- c-silicon, selenium-oxygen pair (Se_Si–Oᵢ), charge +1, spin 1/2, about Cs symmetry, nucleus: Si with 4 Si at 2.35 to 2.37 Å, 5.82 Å from the atom with the most spin, mean of 2 alike: r2SCAN on HSE06 geometries (remark: probably depends on the cell's size; the isotropic part lacks core polarization) A_iso(²⁹Si) -18.0 MHz, anisotropic ²⁹Si hyperfine constant b (A∥ = a + 2b) -0.57 MHz
- zinc-blende SiGe, gallium-hydrogen pair (Ga_Si–Hᵢ), an ordered alloy, charge -1, spin 1/2, about Cs symmetry, nucleus: Si with 4 Ge at 2.38 to 2.40 Å, 8.23 Å from the atom with the most spin: DD-PBE0 on HSE06 geometries (remark: this charge is never the stable one; probably depends on the cell's size; the isotropic part lacks core polarization) A_iso(²⁹Si) -17.4 MHz, anisotropic ²⁹Si hyperfine constant b (A∥ = a + 2b) -0.78 MHz
- 4H-SiC in P63mc, O on C's site next to Si on C's site, 4H polytype, charge +1, spin 1/2, on the hexagonal site of C and the quasi-cubic site of C, about Cs symmetry, nucleus: Si with 3 C at 1.87 Å, with the most spin: r2SCAN on HSE06 geometries (remark: this charge is never the stable one; the isotropic part lacks core polarization) A_iso(²⁹Si) -445 MHz, anisotropic ²⁹Si hyperfine constant b (A∥ = a + 2b) -64.9 MHz
- beta-Si3N4 in P63/m, B on Si's site next to Si on N's site, charge +1, spin 1/2, on the N site with 3 Si at a mean 1.73 Å, about C1 symmetry, nucleus: Si with 3 N at 1.71 to 1.72 Å and 1 Si at 2.21 Å, 2.21 Å from the atom with the most spin: r2SCAN on HSE06 geometries (remark: the isotropic part lacks core polarization) A_iso(²⁹Si) -24.3 MHz, anisotropic ²⁹Si hyperfine constant b (A∥ = a + 2b) -4.12 MHz
- alpha-quartz silica, magnesium-sulfur pair (Mg_Si–S_O), charge -1, spin 1/2, about C1 symmetry, nucleus: Si with 3 O at 1.61 Å and 1 S at 2.08 Å, 2.08 Å from the atom with the most spin: PBEsol on HSE06 geometries (remark: the isotropic part lacks core polarization) A_iso(²⁹Si) 21.9 MHz, anisotropic ²⁹Si hyperfine constant b (A∥ = a + 2b) -1.39 MHz
- sinoite (disilicon dinitride oxide), scandium atom occupying a silicon lattice site, charge 0, spin 1/2, about C1 symmetry, nucleus: Si with 1 O at 1.61 Å and 3 N at 1.71 to 1.75 Å, 1.75 Å from the atom with the most spin: PBEsol on HSE06 geometries (remark: the isotropic part lacks core polarization) A_iso(²⁹Si) 19.6 MHz, anisotropic ²⁹Si hyperfine constant b (A∥ = a + 2b) 0.15 MHz